- bare RuAl(110), Si atom (in C2H6Si; bonded to 2 C, and to 2 Ru of the surface) of reacted SiMe3Cl (split into C2H6Si (on Ru), CH3 (on Ru) and Cl (on Al and Ru)), coverage 1.00 per nm²: PBEsol ΔSCF on r2SCAN+rVV10 geometries (remark: not checked against measurements; other products may be lower) Si 2p3/2 core-level shift relative to Si bonded to 3 C and Cl in gas-phase SiMe3Cl (adsorbate-free surface's work function added) -2.85 eV
- silanol-terminated SiO2 (α-cristobalite, (101) face) with 4.9 single ≡Si–OH sites per nm², Si atom (bonded to 2 Cl, and to O of the surface) of intact adsorbed SiCl2, coverage 0.61 × 10¹⁴ cm⁻²: r2SCAN ΔSCF on r2SCAN+rVV10 geometries (remark: not checked against measurements; at best metastable, as a reacted form is lower) silicon 2p3/2 core-electron binding energy shift (ΔCEBE) from Si bonded to 2 Cl in gaseous SiCl2 -1.41 eV, Si 2p3/2 initial-state shift vs. Si bound to 2 Cl in SiCl2(g) -0.57 eV, final-state contribution to the Si 2p3/2 core-level shift relative to Si bonded to 2 Cl in gas-phase SiCl2 -0.84 eV
- bare (111)-oriented iridium surface, Si atom (in C3H9Si; bonded to 3 C, and to Ir of the surface) of reacted SiHMe3 (split into C3H9Si (on Ir) and H (on Ir)), coverage 0.98 × 10¹⁴ cm⁻²: PBEsol ΔSCF on r2SCAN+rVV10 geometries (remark: not checked against measurements; other products may be lower) core-level Si 2p3/2 binding-energy shift (relative to Si bonded to H and 3 C in gaseous SiHMe3, after adding the adsorbate-free surface's work function) -1.31 eV
- pristine (001) facet of C54-type TiSi2, Si atom (bonded to 2 H and 2 Cl, and to Ti and 2 Si of the surface) of intact adsorbed SiH2Cl2, coverage 0.64 × 10¹⁴ cm⁻²: PBEsol ΔSCF on r2SCAN+rVV10 geometries (remark: not checked against measurements; the thin slab distorts; the surface is metastable, as it has a lower form; at best metastable, as a reacted form is lower) Si 2p3/2 core-electron binding energy shift (ΔCEBE) from Si attached to 2 H and 2 Cl in an isolated SiH2Cl2 molecule after adding the work function of the surface without adsorbate -3.90 eV